Simulation summary

SrSnS2 (P2_1/m), (1 1 0) facet, t_film = 8.8 Å | PET-OMat-S (machine-learned potential) | surface energy per unit area: 0.3 J m-2
TaMn2Si (Fm-3m), (1 1 0) facet, t_film = 8.2 Å | r2SCAN | magnetic moment per atom: 0.6 Bohr magnetons per atom
BaMg3 (P6_3/mmc), (0001) facet, t_film = 8.0 Å | PBEsol | DOS within ~0.2 eV of EF: 1.102 states/eV per atom
Ag3MnF7 (Cm), (0 1 0) facet, t_film = 7.1 Å | HSE03 | magnetic moment per atom: 0.3 Bohr magnetons per atom
PbSnSe2 (P4/nmm), (1 0 0) facet, t_film = 4.4 Å | HISS | ionization potential: 5.3 eV
Hg5ZnSeTe5 (P1), Bi substituting for Te (site 4 of 5), 1 in 15 | HSE06 (remark: doubtful: it includes the strain energy of another functional's geometry) | energy of substitution: 1.7 eV
Pd2CuAl4 (P4/mmm), indium substituting for aluminum, 1 in every 16 substituted | TM | DOS within ~0.4 eV of EF: 0.306 states/eV per atom
WAl12 (Im-3), copper substituting for aluminum, 1 in every 48 substituted | r2SCAN | lattice parameter a: 7.528 Å | average bond length at the dopant site (11 nearest neighbors): 2.762 Å | change in average atomic volume: -0.449 %
Ba2ScAsO6 (Fm-3m), phosphorus substituting for arsenic, 1 in every 4 substituted | SCAN+rVV10 (remark: doubtful: it includes the strain energy of another functional's geometry) | energy of substitution: -1.7 eV
LaYCu2O4 (P-3m1), (11-20) surface, 7.3 Å film | vdW-DF3-opt2 | CBM depth below vacuum: 2.2 eV
Mg5Au4Ge (P4/mmm) | HSE06 | calculated band gap Eg: 0.0 eV
LaNiGe2 (Pnma), (0 0 1) facet, t_film = 15.7 Å | r2SCAN | DOS within ~0.2 eV of EF: 0.508 states/eV per atom
Li2PdBr6 (P-31m), two-dimensional structure, thickness of 3 layers | r2SCAN+D3(BJ) | CBM depth below vacuum: 6.0 eV
Zr3AlN (Cmcm) | optPBE-vdW | DOS within ~0.4 eV of EF: 0.632 states/eV per atom
Ba8Au2AgP (P2/m) | optB88-vdW | DOS within ~0.4 eV of EF: 0.882 states/eV per atom
Ni7Cu2 (P-31m), neutral nickel vacancy (next to 6 Cu and 6 Ni), 27-atom cell, Ni-rich growth conditions | SevenNet-l3i5 (machine-learned potential) | E_form: 1.3 eV
cesium hexachlorocerate(IV) (Cs2CeCl6) (Fm-3m), (1 1 1) facet, t_film = 6.1 Å | PBEsol | surface energy per unit area: 0.1 J m-2
Fe2Co5Ni3 (P3m1), platinum substituting for cobalt (site 5 of 5), x_Pt = 5% | PBEsol | DOS within ~0.4 eV of EF: 1.355 states/eV per atom | spin polarization P close to the Fermi level: -33.49 % | total spin moment per cell: 55.45 Bohr magnetons | maximum site-projected spin moment: 2.271 Bohr magnetons
La4RhPd (P4/mcc), (1 0 1) facet, t_film = 7.1 Å | HSE06 | E_vac − EF: 2.8 eV
TiMo2S6 (Cm), two-dimensional structure, layer count 1 | HSE06+D3(BJ) (remark: doubtful: it includes the strain energy of another functional's geometry) | formation enthalpy: -1.0 eV per atom
Ca2Pt3PdGe4 (P-4m2) | rev-vdW-DF2 | DOS within ~0.4 eV of EF: 0.476 states/eV per atom
2H-WSe2 (P63/mmc), Si substituting for Se, 1 in 16 | CAM-B3LYP (remark: doubtful) | calculated maximum bandgap in the neighbourhood of the Fermi energy: 3.081 eV | calculated E_LUMO − E_HOMO: 3.081 eV; vs observed: undoped WSe2 (P63/mmc): band gap = 1.2 eV (indirect)
Rh2NiZn3 (P-3m1), (10-10) facet, t_film = 3.6 Å | HSE06 | DOS within ~0.2 eV of EF: 0.368 states/eV per atom
La3Rh2In3 (P31m), neutral lanthanum antisite on the indium site, 24-atom simulation cell, with respect to the elemental phases | PBEsol | E_form: 0.6 eV